HfTiMnPt (P4mm); r2SCAN; computed electronic band gap 0.00 eV
La3Zn2Al (P4/mmm); PBEsol; (ρλ)_ab 11.65 10⁻¹⁶ Ω m²; ρ0 × λ (∥ c) 14.48 10⁻¹⁶ Ω m²; Poisson's ratio (Voigt–Reuss–Hill average) 0.285; longitudinal acoustic velocity (polycrystalline average) 3.734 km s⁻¹; transverse acoustic velocity vT in polycrystalline form 2.046 km s⁻¹; θD^el 230.8 K
BN (boron nitride) (P-6m2), pressurized to 3 GPa; r2SCAN+rVV10; a 2.496 angstrom; c 6.116 angstrom; D_calc 2.498 g/cm^3; average nearest-neighbor distance 1.441 angstrom; shortest N–X distance (X in the first shell) 1.441 angstrom; longest N–neighbour distance in the first coordination sphere 1.441 angstrom [measured: BN (cubic, F-43m) at ambient pressure: density 3.5 g/cm³ (approximate); BN (α, hexagonal, P-6m2) at ambient pressure: a = 2.504, c = 6.661 Å]
full-Heusler NbFe2Al (Fm-3m), biaxially strained by -1% in the (110) plane; LC-ωPBE; computed lowest direct band-gap energy E_dir 5.600 eV; energy relative to the unstrained structure 5.388 meV atom⁻¹; average in-plane normal stress (+ tensile, − compressive) -6.604 GPa
SrGa2H6 (R3m); HSE06+D3(BJ); cell volume per atom 14.0 Å^3/atom
CoCN2 (cobalt carbodiimide) (P6_3/mmc), biaxially strained by -2% in the (0001) plane; r2SCAN; electronic DOS in a window of about ±0.2 eV centered on the Fermi energy 0.325 states/eV per atom; energy relative to the unstrained structure 5.880 meV atom⁻¹; average in-plane normal stress (+ tensile, − compressive) -5.472 GPa
NaCdSb (P6_3/mmc); r2SCAN; formation energy -0.38 eV atom⁻¹
ScHBrI (R3m); LDA; elastic modulus C13 9.20 GPa; elastic modulus C33 41.69 GPa; elastic modulus C44 9.25 GPa; Poisson's ratio (Voigt–Reuss–Hill average) 0.244